First-principles data

crystal & space group & method & result \\
\hline
TaNb₄CN₄ & P6̄m2 & GGA-PBEsol & elastic constant C33 816.5 GPa; elastic constant C44 198.5 GPa; Poisson's ratio (Hill average) 0.240; longitudinal speed of sound in a polycrystal 7.967 km/s; transverse speed of sound in a polycrystal 4.658 km/s; elastic Debye temperature 696.6 K \\
Ti3RhZn2 & P4mm & GGA-PBEsol & elastic constant C33 162.3 GPa; elastic constant C44 109.2 GPa; Drude plasma energy (mean over directions) 2.774 eV; Drude plasma energy (in the basal plane) 3.256 eV; Drude plasma energy (along c) 1.371 eV; resistivity times mean free path, ρλ (mean over directions) 17.04 10⁻¹⁶ Ω m² \\
GaCuMo₄ & I422 & GGA-PBEsol & elastic constant C33 359.0 GPa; elastic constant C44 95.23 GPa; Drude plasma energy (mean over directions) 2.560 eV; Drude plasma energy (in the basal plane) 2.380 eV; Drude plasma energy (along c) 2.886 eV; resistivity times mean free path, ρλ (mean over directions) 23.71 10⁻¹⁶ Ω m² \\
GaCa₅ & P4/mmm & GGA-PBEsol & elastic constant C33 31.31 GPa; elastic constant C44 18.30 GPa; Drude plasma energy (mean over directions) 3.050 eV; Drude plasma energy (in the basal plane) 3.131 eV; Drude plasma energy (along c) 2.883 eV; resistivity times mean free path, ρλ (mean over directions) 24.37 10⁻¹⁶ Ω m² \\
Zr₃STe₅ & P3m1 & rVV10 & elastic constant C33 40.76 GPa; elastic constant C44 12.75 GPa; Poisson's ratio (Hill average) 0.247 \\
Sn₂Ag₂LaBa & P3̄m1 & GGA-PBEsol & elastic constant C33 57.28 GPa; elastic constant C44 22.77 GPa; Drude plasma energy (mean over directions) 2.664 eV; Drude plasma energy (in the basal plane) 2.946 eV; Drude plasma energy (along c) 1.984 eV; resistivity times mean free path, ρλ (mean over directions) 33.53 10⁻¹⁶ Ω m² \\
Pt₃Ti₂ & I4/mmm & GGA-PBEsol & elastic constant C33 372.7 GPa; elastic constant C44 107.5 GPa; Poisson's ratio (Hill average) 0.328; longitudinal speed of sound in a polycrystal 4.781 km/s; transverse speed of sound in a polycrystal 2.419 km/s; elastic Debye temperature 327.7 K \\
HfZr3Ag2 & P4mm & HSE & elastic constant C33 140.4 GPa; elastic constant C44 67.03 GPa; Poisson's ratio (Hill average) 0.299; longitudinal speed of sound in a polycrystal 4.471 km/s; transverse speed of sound in a polycrystal 2.396 km/s; elastic Debye temperature 287.5 K \\
Rb2SnTeO6 & R3 & GGA-PBEsol & elastic constant C33 71.04 GPa; elastic constant C44 24.01 GPa; Poisson's ratio (Hill average) 0.288; longitudinal speed of sound in a polycrystal 4.479 km/s; transverse speed of sound in a polycrystal 2.446 km/s; elastic Debye temperature 317.9 K \\
HfIn₂MgO₆ & R3 & GGA-PBEsol & elastic constant C33 220.6 GPa; elastic constant C44 65.90 GPa; Poisson's ratio (Hill average) 0.311; longitudinal speed of sound in a polycrystal 5.875 km/s; transverse speed of sound in a polycrystal 3.074 km/s; elastic Debye temperature 446.4 K \\
Ta₂HfN & P4/nmm & GGA-PBEsol & elastic constant C33 360.8 GPa; elastic constant C44 85.99 GPa; Poisson's ratio (Hill average) 0.340; longitudinal speed of sound in a polycrystal 4.657 km/s; transverse speed of sound in a polycrystal 2.294 km/s; elastic Debye temperature 312.2 K \\
ZnAu₂Sc₃ & P4/mmm & HSE & elastic constant C33 103.3 GPa; elastic constant C44 62.61 GPa; Poisson's ratio (Hill average) 0.306; longitudinal speed of sound in a polycrystal 4.192 km/s; transverse speed of sound in a polycrystal 2.218 km/s; elastic Debye temperature 275.1 K \\
RuRh2Ga3 & P4/mmm & GGA-PBEsol & elastic constant C33 346.2 GPa; elastic constant C44 93.90 GPa; Drude plasma energy (mean over directions) 4.781 eV; Drude plasma energy (in the basal plane) 4.843 eV; Drude plasma energy (along c) 4.654 eV; resistivity times mean free path, ρλ (mean over directions) 15.80 10⁻¹⁶ Ω m² \\
Ga₂Zn₂ScY & P3̄m1 & GGA-PBEsol & elastic constant C33 118.8 GPa; elastic constant C44 69.07 GPa; Drude plasma energy (mean over directions) 3.982 eV; Drude plasma energy (in the basal plane) 4.548 eV; Drude plasma energy (along c) 2.491 eV; resistivity times mean free path, ρλ (mean over directions) 14.97 10⁻¹⁶ Ω m² \\
BiCa₄Te₂Br & I4/mmm & PBEsol+D3 & elastic constant C33 85.44 GPa; elastic constant C44 17.30 GPa; Poisson's ratio (Hill average) 0.243; longitudinal speed of sound in a polycrystal 3.940 km/s; transverse speed of sound in a polycrystal 2.295 km/s; elastic Debye temperature 242.8 K \\
SnSi₃ & P6̄m2 & r²SCAN & elastic constant C33 183.0 GPa; elastic constant C44 41.14 GPa; Poisson's ratio (Hill average) 0.244; Vickers hardness (empirical estimate) 7.070 GPa; longitudinal speed of sound in a polycrystal 6.203 km/s; transverse speed of sound in a polycrystal 3.609 km/s \\
Na2CaMgAs2 & P-4m2 & N12 & elastic constant C33 57.32 GPa; elastic constant C44 11.10 GPa; Poisson's ratio (Hill average) 0.269; longitudinal speed of sound in a polycrystal 4.220 km/s; transverse speed of sound in a polycrystal 2.374 km/s; elastic Debye temperature 268.8 K \\
NiCaC & P4₂/mmc & SOGGA & elastic constant C33 124.6 GPa; elastic constant C44 33.45 GPa; Poisson's ratio (Hill average) 0.297; longitudinal speed of sound in a polycrystal 6.469 km/s; transverse speed of sound in a polycrystal 3.478 km/s; elastic Debye temperature 465.4 K \\
Cu₂LaGeSi & I4mm & HISS & elastic constant C33 159.8 GPa; elastic constant C44 88.70 GPa; Poisson's ratio (Hill average) 0.228; longitudinal speed of sound in a polycrystal 5.363 km/s; transverse speed of sound in a polycrystal 3.183 km/s; elastic Debye temperature 403.6 K \\
LaCuOS (lanthanum copper oxysulfide) & P4/nmm & r²SCAN & elastic constant C33 114.7 GPa; elastic constant C44 39.37 GPa; Poisson's ratio (Hill average) 0.290; longitudinal speed of sound in a polycrystal 4.920 km/s; transverse speed of sound in a polycrystal 2.676 km/s; elastic Debye temperature 346.6 K \\
PtLaGe₃ & I4mm & HSE & elastic constant C33 169.2 GPa; elastic constant C44 49.06 GPa; Poisson's ratio (Hill average) 0.320; longitudinal speed of sound in a polycrystal 4.268 km/s; transverse speed of sound in a polycrystal 2.197 km/s; elastic Debye temperature 269.1 K \\
Mo₂PtWS₈ & P6̄m2 & rVV10 & elastic constant C33 52.39 GPa; elastic constant C44 11.34 GPa; Poisson's ratio (Hill average) 0.272 \\
V₃Zr₃N₄ & R32 & GGA-PBEsol & elastic constant C33 392.6 GPa; elastic constant C44 108.1 GPa; Poisson's ratio (Hill average) 0.296; longitudinal speed of sound in a polycrystal 7.634 km/s; transverse speed of sound in a polycrystal 4.108 km/s; elastic Debye temperature 600.6 K \\
GaZnSrGe₂ & I4̄m2 & GGA-PBEsol & elastic constant C33 69.97 GPa; elastic constant C44 30.82 GPa; Drude plasma energy (mean over directions) 5.010 eV; Drude plasma energy (in the basal plane) 5.664 eV; Drude plasma energy (along c) 3.339 eV; resistivity times mean free path, ρλ (mean over directions) 17.29 10⁻¹⁶ Ω m² \\